Formula & Symmetry & Case & Method & Remark & Result \\
\hline
LiPdSi2 & Cmcm, no. 63 & - & MACE-MPA-0 (machine-learned potential) & doubtful: it relaxed to a cell whose proportions differ from the given one's by over 8% & frequency of the lowest Γ-point optical mode (negative values denote imaginary frequencies) 61.59 cm-1 \\
SnS2 & - & sheet, +1.5% biaxial strain in its plane & GGA-PBEsol & - & frequency of the lowest Γ-point optical mode (negative values denote imaginary frequencies) 192.7 cm-1 \\
HfMoN2 & P-3m1, no. 164 & - & PET-OMat-S (machine-learned potential) & - & frequency of the lowest Γ-point optical mode (negative values denote imaginary frequencies) 134.6 cm-1 \\
HfZrO4 & P21/c, no. 14 & - & GGA-PBEsol & - & frequency of the lowest Γ-point optical mode (negative values denote imaginary frequencies) 87.44 cm-1; average electronic part of the relative permittivity 4.939; orientationally averaged refractive index in the long-wavelength limit 2.222 \\
TaWAl6 & P4/mmm, no. 123 & - & GGA-PBEsol & - & frequency of the lowest Γ-point optical mode (negative values denote imaginary frequencies) 104.6 cm-1 \\
TaWMoN3 & R3, no. 146 & +0.75% biaxial strain in the (0001) plane & r²SCAN & - & frequency of the lowest Γ-point optical mode (negative values denote imaginary frequencies) 147.8 cm-1 \\
TaP & I41md & - & LDA & - & frequency of the lowest Γ-point optical mode (negative values denote imaginary frequencies) 144.3 cm-1 \\
Hf4MoN5 & R-3m, no. 166 & - & MACE-MPA-0 (machine-learned potential) & - & frequency of the lowest Γ-point optical mode (negative values denote imaginary frequencies) 70.66 cm-1 \\
NaLiNb2O6 & R32 & - & SevenNet-0 (machine-learned potential) & - & frequency of the lowest Γ-point optical mode (negative values denote imaginary frequencies) -200.2 cm-1 \\
PbZnSeTe & R3m, no. 160 & - & PET-MAD-S 1.6 (machine-learned potential) & - & frequency of the lowest Γ-point optical mode (negative values denote imaginary frequencies) 23.76 cm-1 \\
SnGeO4 & P21/c, no. 14 & +1.6% biaxial strain in the (001) plane & GGA-PBEsol & - & frequency of the lowest Γ-point optical mode (negative values denote imaginary frequencies) 64.60 cm-1 \\
Sc2InN3 & I4/mmm, no. 139 & - & PET-MAD-S 1.6 (machine-learned potential) & - & frequency of the lowest Γ-point optical mode (negative values denote imaginary frequencies) 145.6 cm-1 \\
Ta2ReMoP4 & Pmm2 & - & PET-OMAD-S (machine-learned potential) & - & frequency of the lowest Γ-point optical mode (negative values denote imaginary frequencies) 92.44 cm-1 \\
NiAs-type SnCu & P63/mmc & -3% uniaxial strain along [0001] & LDA & - & frequency of the lowest Γ-point optical mode (negative values denote imaginary frequencies) 131.8 cm-1 \\
Li3Au & Fm-3m & - & PW91 & - & frequency of the lowest Γ-point optical mode (negative values denote imaginary frequencies) 159.0 cm-1 \\
BaPbSn2O6 & Pmm2, no. 25 & - & MACE-MPA-0+D3(BJ) (machine-learned potential) & - & frequency of the lowest Γ-point optical mode (negative values denote imaginary frequencies) 42.56 cm-1 \\
Ba2PCl & R-3m, no. 166 & +4.5% uniaxial strain along [1-100], other dimensions held & PET-OMat-S (machine-learned potential) & - & frequency of the lowest Γ-point optical mode (negative values denote imaginary frequencies) 50.45 cm-1 \\
Hg4SSeTe2 & Pmm2 & - & PET-MAD-S 1.6 (machine-learned potential) & - & frequency of the lowest Γ-point optical mode (negative values denote imaginary frequencies) -89.75 cm-1 \\
Ti2HfCN2 & I4/mmm, no. 139 & - & MACE-MPA-0 (machine-learned potential) & - & frequency of the lowest Γ-point optical mode (negative values denote imaginary frequencies) 167.8 cm-1 \\
theta-TaN & P-6m2, no. 187 & +1% biaxial strain in the (0001) plane & GGA-PBEsol & - & frequency of the lowest Γ-point optical mode (negative values denote imaginary frequencies) 520.5 cm-1 \\
PtS2 & P-3m1, no. 164 & +2% biaxial strain in the (0001) plane, other dimensions held & GFN1-xTB (tight binding) & - & frequency of the lowest Γ-point optical mode (negative values denote imaginary frequencies) -150.4 cm-1 \\
TiNbC2 & P4/mmm, no. 123 & - & MACE-MPA-0 (machine-learned potential) & - & frequency of the lowest Γ-point optical mode (negative values denote imaginary frequencies) 212.1 cm-1 \\
Sn4HfGe3 & P3m1, no. 156 & - & SevenNet-l3i5 (machine-learned potential) & - & frequency of the lowest Γ-point optical mode (negative values denote imaginary frequencies) 18.11 cm-1 \\
Cs2AgBiSb2 & P-4m2, no. 115 & - & PET-MAD-S 1.6 (machine-learned potential) & - & frequency of the lowest Γ-point optical mode (negative values denote imaginary frequencies) 45.44 cm-1 \\
NaLaZr2O6 & Imm2 & +1.2% biaxial strain in the (001) plane & GGA-PBEsol & - & frequency of the lowest Γ-point optical mode (negative values denote imaginary frequencies) -43.23 cm-1 \\
BaCaTiZrO6 & F-43m, no. 216 & - & MACE-MPA-0 (machine-learned potential) & - & frequency of the lowest Γ-point optical mode (negative values denote imaginary frequencies) -160.2 cm-1 \\
Hf2Ta3Nb2C7 & I4mm & - & MACE-MPA-0 (machine-learned potential) & - & frequency of the lowest Γ-point optical mode (negative values denote imaginary frequencies) 70.03 cm-1 \\
CuAu-ordered GaAlAs2 & P-4m2, no. 115 & +1% biaxial strain in the (001) plane & PET-OMat-S (machine-learned potential) & - & frequency of the lowest Γ-point optical mode (negative values denote imaginary frequencies) 86.35 cm-1 \\
Hf2PtNiGe2 & P-4m2 & +2% biaxial strain in the (001) plane & PET-MAD-S 1.6 (machine-learned potential) & - & frequency of the lowest Γ-point optical mode (negative values denote imaginary frequencies) 92.61 cm-1 \\
GaAlN2 & P3m1, no. 156 & - & SevenNet-0 (machine-learned potential) & - & frequency of the lowest Γ-point optical mode (negative values denote imaginary frequencies) 179.8 cm-1 \\
NaAgClBr & R3m, no. 160 & - & PET-OMat-S (machine-learned potential) & - & frequency of the lowest Γ-point optical mode (negative values denote imaginary frequencies) 57.47 cm-1 \\
NbZr2Ta5Si4 & Cmm2 & - & MACE-MPA-0 (machine-learned potential) & - & frequency of the lowest Γ-point optical mode (negative values denote imaginary frequencies) 71.48 cm-1 \\